Calculated properties

At the r2SCAN+rVV10 level, the reaction F* + H* → HF(g) (recombinative desorption) at neighbouring atoms of two dimers in one row (Ge-F and Ge-H) on otherwise H-covered Ge(001)-2×1 (2.56 nm² cell) (remark: not checked against measurements) shows a ΔE to the non-interacting products (reaction energy) of 2.05 eV, a ΔEr to the adsorbed product state, prior to desorption of 1.67 eV and a desorption energy of the gas-phase product of 0.38 eV. According to RPBE//rev-vdW-DF2, CHCHCHC(a) → CCHCHC(a) + H(a) on the Pt(111) facet (remark: not checked against measurements) has a ΔrE for separately adsorbed species of 0.11 eV. At the rev-vdW-DF2 level, COH(ads) → CO(ads) + H(ads) on C54-TiSi2(131) (Si/Ti termination, a < b < c) (remark: not checked against measurements) shows a ΔrE for separately adsorbed species of -0.87 eV. According to rev-vdW-DF2, the reaction CH3OH* → CH3O* + H* on Ir(111) precovered with 2.9 CH2CHCH2 per nm² (1.03 nm² cell) (remark: not checked against measurements) has a ΔrE for separately adsorbed species of -0.10 eV. According to RPBE//rev-vdW-DF2, the reaction AlH2(iPr-amd)* → AlH(iPr-amd)* + H* on Al-terminated Ni2Al3(10-11) (iPr-amd: N,N'-diisopropylacetamidinate) (remark: this method puts whole depositions too far uphill) has a ΔrE for separately adsorbed species of -0.50 eV. At the RPBE//rev-vdW-DF2 level, the reaction AlH2(dmap)* → AlH(dmap)* + H* on Al/Cu-terminated η2-CuAl(001) (axes b < c < a) (dmap: 1-dimethylamino-2-propoxide) (remark: this method puts whole depositions too far uphill) shows a ΔrE for separately adsorbed species of 0.24 eV. At the rev-vdW-DF2//r2SCAN+rVV10 level, the reaction O-Zr(NEtMe)3* + OH → O-Zr(NEtMe)2(OH)* + NEtMe (ligand's substitution by a radical; following O-H* + Zr(NEtMe)4 → O-Zr(NEtMe)3* + HNEtMe; the grafted Zr is bonded to one O and one OH of the surface) on hydroxylated (101) surface of α-cristobalite SiO2, 4.9 OH nm⁻², all single silanols (1.63 nm² cell) (remark: not checked against measurements) shows a reaction energy with both reactants and products at infinite separation of -1.80 eV. According to RPBE//rev-vdW-DF2, the surface step MoCl5* + SiI3* → MoCl4* + SiClI3* on the silicon-terminated (110) face of Mo5Si3 (remark: this method puts whole depositions too far uphill; a bond is so stretched that an adsorbate may be little more than its pieces) has a ΔrE for separately adsorbed species of -1.06 eV. According to RPBE//rev-vdW-DF2, the decomposition of surface-bound NH3 to surface-bound NH2 and H on Rh(211) with 9.4 coadsorbed NH per nm² (1.07 nm² cell) (remark: not checked against measurements) has a ΔrE for separately adsorbed species of 0.55 eV. According to r2SCAN+rVV10//rev-vdW-DF2, adsorbed HCOOH → adsorbed COOH + adsorbed H on Ru(10-15) bearing 1.2 adsorbed chd per nm² (1.69 nm² cell, chd: 1,3-cyclohexadiene) (remark: not checked against measurements) has a ΔrE for separately adsorbed species of -0.71 eV. At the HSE06-D3(BJ)//r2SCAN+rVV10 level, the etch step (*N)2(*NH)Si(NH2) + HCl(g) → (*N)2SiCl(NH2)···*NH2 (HCl adding across the Si-N back bond (to *NH)) on amorphous Si3N4 with 4.3 NH2 and 4.3 NH per nm² (at the Si that starts bonded to N at 1.71, N at 1.71, N at 1.81 and N at 1.85 Å, 1.16 nm² cell) (remark: not checked against measurements; its edge-sharing tetrahedra may be unusually reactive; one patch of a glass that a learned potential made; one site of one small amorphous model; other bonds change too; the surface is metastable, as it has a lower form) shows a product energy relative to the separated reactants of -2.31 eV. According to rev-vdW-DF2, Co(tmeda)Cl2* + SiI3* -> Co(tmeda)Cl* + SiClI3* on the Co/Si-terminated (110) surface of CoSi2 (tmeda: tetramethylethylenediamine) (remark: this method puts whole depositions too far uphill) has a ΔrE for separately adsorbed species of 0.47 eV. According to optB88-vdW//rev-vdW-DF2, AlI + H → Al + HI (all species adsorbed on Al-terminated NiAl(100)) (remark: this method puts whole depositions too far uphill) has a ΔrE for separately adsorbed species of 2.04 eV. According to rev-vdW-DF2, the reaction TiCpCl* → Ti(Cp)* + Cl* on Si/Ti-terminated Ti5Si3(0001) (remark: this method puts whole depositions too far uphill; the program warned about an electronic state) has a ΔrE for separately adsorbed species of -0.61 eV. At the rev-vdW-DF2 level, the reaction HfCp(NH)Cl3* → HfCpCl3* + NH* on Hf/N-terminated HfN(100) (remark: this method puts whole depositions too far uphill) shows a ΔrE for separately adsorbed species of 1.43 eV. According to r2SCAN+rVV10//rev-vdW-DF2, CH3CHCH2N(CH3)CH3(ads) → CH3CHCHN(CH3)CH3(ads) + H(ads) on NiSi(010) (Ni/Si termination, b < a < c) (remark: not checked against measurements) has a ΔrE for separately adsorbed species of 0.12 eV. At the r2SCAN+rVV10 level, the reaction H2O(g) → OH* + H* (dissociative adsorption; OH goes to the Ga atom and H to the N atom) at two top atoms that face each other across a trough (bare Ga and bare N) on clean (10-10) surface of GaN (1.32 nm² cell) (remark: not checked against measurements) shows a reaction energy from separated reactants to product of -2.14 eV. At the r2SCAN+rVV10//rev-vdW-DF2 level, the reaction MoH2Cp2* + H* → MoHCp2* + H2* on Mo/Si-terminated tetragonal MoSi2(110) (remark: this method puts whole depositions too far uphill) shows a ΔrE for separately adsorbed species of 0.13 eV. At the RPBE//r2SCAN+rVV10 level, the reaction ZnEt2 → ZnEt* + Et* (dissociative adsorption) on clean (001) facet of monoclinic WO3 (1.08 nm² cell) (remark: not checked against measurements; charge probably enters the slab's conduction band, so it's sensitive to the k-mesh and method) shows a product energy referenced to the separated reactants, at the energetically preferred site found of 0.07 eV. According to r2SCAN on r2SCAN+rVV10 geometries, the reaction Ti-O + H2 → Ti-H + H-O of one molecule with one Ti-O bond in SrTiO3 glass (mean over 3 typical bonds) (remark: the same calculation in r2SCAN+rVV10 missed its lab check on reaction energies; a learned potential made the glass; the search is unsure in glasses with a metal; reducing the cations instead may be far more favourable; at some sites the attacked bond doesn't fully break) has a ΔEr with respect to the isolated gas molecule and the empty glass host (exothermic if < 0) of 1.23 eV. At the optB88-vdW//rev-vdW-DF2 level, the CH2OH* → HCHO* + H* step on the (101) face of Al/Cu-terminated θ-CuAl2 (remark: not checked against measurements) shows a ΔrE for separately adsorbed species of -0.58 eV. At the rev-vdW-DF2//r2SCAN+rVV10 level, the reaction GaCl3(g) → GaCl2* + Cl* (dissociative adsorption; GaCl2 goes to the As atom and Cl to the Ga atom) at two bonded surface atoms (bare Ga and bare As) on clean GaAs(111)A-(2×2) surface (1.66 nm² cell) (remark: not checked against measurements; other bonds change too) shows a reaction energy from separated reactants to product of -1.98 eV. At the r2SCAN+rVV10 level, the ligand transfer F* + TiCl4 → Cl* + TiFCl3, which hands Cl to a top In atom (originally bonded to 6 F; already with 2 Cl in place of as many F) on (01-12)-oriented InF3 surface (1.17 nm² cell) (remark: not checked against measurements; the ligand ends on another atom) shows an energy of the separated products relative to the separated reactants of -0.23 eV. According to rev-vdW-DF2, the decomposition of surface-bound CH3OH to surface-bound CH2OH and H on Mo(321) with 2.7 coadsorbed CH2CHCH2 per nm² (1.11 nm² cell) (remark: not checked against measurements) has a ΔrE for separately adsorbed species of -0.56 eV.